{"formula": "rutile O2Ti", "case": "(001) in-plane biaxial strain of +0.5%", "xc": "DFT-PBEsol", "mean electronic relative permittivity": 7.930, "long-wavelength refractive index (mean over directions)": 2.816, "observed": "unstrained O2Ti (rutile, P42/mnm): electronic permittivity 7, refractive index 2.7 (visible)"}
{"formula": "AlInN5Y3", "sg": "Cm", "xc": "DFT (r2SCAN)", "density [g/cm³]": 5.717, "mean distance to the nearest neighbour [Å]": 2.105, "lattice constant a [Å]": 11.84, "lattice constant b [Å]": 3.503, "lattice constant c [Å]": 8.396, "β of the conventional cell [°]": 127.0}
{"formula": "Co3Cu3Pt2", "sg": "P4mm", "case": "(001) in-plane biaxial strain of -3%", "xc": "EAM (force field)", "volume [Å³ per atom]": 11.6}
{"formula": "ordered Mg0.25Cd0.5Zn0.25Se", "sg": "Cm", "xc": "vdW-DF-C09", "volume [Å³ per atom]": 26.7}
{"formula": "In4Se3S", "sg": "P3m1", "case": "P3m1 order with 0% unlike pairs", "xc": "optB88-vdW", "remark": "doubtful: it includes the strain energy of another functional's geometry", "energy of formation [eV per atom]": -0.53}
{"formula": "ZrPtS4", "sg": "P2/m", "case": "-1% biaxial strain in the (100) plane", "xc": "PET-MAD-S 1.6+D3(BJ) (machine-learned potential)", "volume [Å³ per atom]": 20.5}
{"formula": "FeGaSn", "sg": "Cmce", "xc": "DFT-PBE", "volume [Å³ per atom]": 18.2}
{"formula": "alpha-O2Te", "case": "(100) in-plane biaxial strain of -1.5%", "xc": "DFT-PBEsol", "mean electron mass [electron masses]": 0.84}
{"formula": "CoNi2Si6", "sg": "Immm", "case": "(001) in-plane biaxial strain of -0.8%", "xc": "DFT (LDA)", "density of states within about 0.2 eV of the Fermi level [states/eV per atom]": 0.138, "energy relative to the unstrained cell [meV/atom]": 1.866, "mean in-plane stress, positive in tension [GPa]": -2.858}
{"formula": "KAg2SbTe4", "sg": "I-42m", "xc": "DFT-PBEsol", "volume [Å³ per atom]": 35.1}
{"formula": "HfZrTaO6", "sg": "P3m1", "xc": "DFT-PBE", "volume [Å³ per atom]": 10.8}
{"formula": "NaCl-type CuO", "xc": "LAK", "density of states within about 0.4 eV of the Fermi level [states/eV per atom]": 0.763}